MgSc2SnO6 (0001) [R-3, No. 148]
functional: DFT (r2SCAN)
ionization potential: 5.38 eV

Ba3Si6O12N2 (2-1-13) [R-3, No. 148]
functional: DFT (r2SCAN)
ionization potential: 6.35 eV

Pt2Sc2O7 [Imma], (001) surface
functional: DFT (r2SCAN)
ionization potential: 5.72 eV

AgAuSc2O4 [P2/c], (001) surface
functional: r²SCAN+rVV10
ionization potential: 5.35 eV

strontium sulfate (001) [I41/a, No. 88]
functional: DFT (r2SCAN)
ionization potential: 7.06 eV

Ga3AsSe3 (010) [Cm, No. 8]
functional: r²SCAN+rVV10
ionization potential: 5.55 eV

clinopyroxene magnesium metagermanate (110)
functional: DFT (r2SCAN)
ionization potential: 7.25 eV

KPtVO4 (001) [C2/m, No. 12]
functional: r²SCAN+rVV10
ionization potential: 3.57 eV

KBa4Sr3Bi3Te3 (101) [P21/m, No. 11]
functional: r²SCAN+rVV10
ionization potential: 2.98 eV

germanium telluride (0001) [R-3m, No. 166]
functional: r²SCAN+rVV10
ionization potential: 4.21 eV

Ba3ZnTa2O9 [P-3m1], (10-12) surface
functional: DFT (r2SCAN)
ionization potential: 5.77 eV

RaHgTe2 [I4/mcm], (112) surface
functional: r²SCAN+rVV10
ionization potential: 5.03 eV

Ge2NbF9 (10-10) [P-3c1, No. 165]
functional: r²SCAN+rVV10
ionization potential: 7.64 eV

cubic perovskite lead zirconate (100)
functional: DFT (r2SCAN)
ionization potential: 5.48 eV

HgBeTe2 (110) [I-42d, No. 122]
functional: r²SCAN+rVV10
ionization potential: 5.35 eV

Sr2CaO3 (01-14) [P-3m1, No. 164]
functional: r²SCAN+rVV10
ionization potential: 3.88 eV